First-principles data

- C15 Co2Zr, (331) surface plane: r2SCAN electron work function 3.9 eV
- chalcopyrite As2BeSi: HSE06 theoretical Eg 1.6 eV
- ZrSi2-type Ge2Hf, (010) surface plane: r²SCAN+rVV10 surface energy γ 1.5 J/m^2
- tetragonal GeSe12Si2Zn6 (space group I-42m), (103) surface plane: r2SCAN ionization energy 6.0 eV
- rhombohedral Al15As4MnSb12 (space group R3m): r²SCAN+rVV10 density 4.19 g/cc, energy above the lowest-energy combination of other phases 57 meV per atom, cohesive energy 3.57 eV per atom, density of states at the Fermi level 0.13 per eV per atom
- cubic BeSe4Zn3 (space group P-43m): r²SCAN+rVV10 hydrogenic donor ionization energy ED 29.5 meV, orbit radius of a donor electron in the hydrogenic model 27.3 angstrom, effective static dielectric constant seen by a point charge 8.9
- triclinic H64HfSn15 (space group P1), (10-1) surface plane: r²SCAN+rVV10 surface energy γ 0.1 J/m^2
- cubic GaN8Ti7 (space group Fm-3m): r2SCAN shear modulus 173 GPa, Young's modulus 432 GPa
- orthorhombic C2Cr2V (space group Cmcm): r2SCAN density 6.17 g/cc, energy above the lowest-energy combination of other phases 78 meV per atom, cohesive energy 5.53 eV per atom, density of states at the Fermi level 0.59 per eV per atom
- HfB12 (space group Fm-3m): r²SCAN+rVV10 incompressibility 244 GPa
- stannite Ag2SnTe4Zn: r²SCAN+rVV10 net spin moment 0.0 μB/atom
- monoclinic AlCu11La (space group C2/m): r2SCAN current spin polarization (I_maj − I_min)/(I_maj + I_min) 0.00 %, ωp,min over all directions 3.52 eV, maximum plasma frequency over all directions 4.72 eV, ρλ figure of merit 15.5 10⁻¹⁶ Ω m², ρ × λ (best axis) 13.1 10⁻¹⁶ Ω m², resistivity–mean free path product along the least favorable axis 20.6 10⁻¹⁶ Ω m²
- trigonal Br3La4Rh2 (space group P-3m1): r²SCAN+rVV10 formation enthalpy -1.4 eV per atom
- hexagonal Sc5Te3 (space group P63/mcm): r²SCAN+rVV10 Wulff shape elongation 1.07, degree of flatness of the equilibrium particle shape 1, proportion of the equilibrium particle surface occupied by the dominant facet type 41 %, area-weighted mean surface energy from the Wulff construction 0.865 J/m^2, 5 nm particle formation energy -0.797 eV per atom, sphericity of the equilibrium crystal shape 0.94
- orthorhombic NiO3Y (space group Pnma), (121) surface plane: r2SCAN (remark: on (121), next to Ni and O) r2SCAN energy of H2 fragments coadsorbed on neighboring sites -1.72 eV
- tetragonal Se4Y3 (space group I4/mmm): r2SCAN net spin moment 0.0 μB/atom
- triclinic ordered Sb2Se2.625S0.375 (space group P-1), Co substituting for Sb: the study of a defect (r²SCAN+rVV10, against HSE06's band edges) E_form (mid-gap Fermi level, growth conditions favoring the defect) 1.22 eV
- monoclinic AsO3Pr (space group P21/c): r²SCAN+rVV10 mean atomic volume 14 Å³/atom
- tetragonal GeNi6V (space group P4/mmm), (001) surface plane, spin-paired calculation: r2SCAN surface energy γ 1.8 J/m^2
- NdIrCl (space group R-3m): rev-vdW-DF2 density 8.08 g/cc, energy above the lowest-energy combination of other phases 51 meV per atom, density of states at the Fermi level 0.34 per eV per atom
- monoclinic Bi5In2O12 (space group C2/m): r2SCAN density 8.86 g/cc, energy above the lowest-energy combination of other phases 85 meV per atom, cohesive energy 3.92 eV per atom, density of states at the Fermi level 0.22 per eV per atom
- rhombohedral N3ScW (space group R3c), F interstitial defect: r2SCAN (remark: with one N atom pushed out of its site) ΔV_rel(F_i) 14.7 Å^3
- double perovskite La2O6TiZn, (111) surface plane: r2SCAN surface energy γ 1.1 J/m^2
- SrCa2F6 (space group I4/mmm): HSE06 theoretical minimum vertical gap between the valence and conduction bands 9.32 eV